Simulation summary

fluorinated α-Al2O3(0001), with 15.3 F per nm², ligand transfer F* + SiFCl3 → Cl* + SiF2Cl2, which hands Cl to a top Al atom (originally bonded to 3 O and 3 F), 1.37 nm² cell | r2SCAN+rVV10 | QTAIM charge of the reacting F atom in the transition state: -0.91 e | QTAIM charge of the reacting Si atom in the transition state: 3.13 e | QTAIM charge of the reacting Cl atom in the transition state: -0.74 e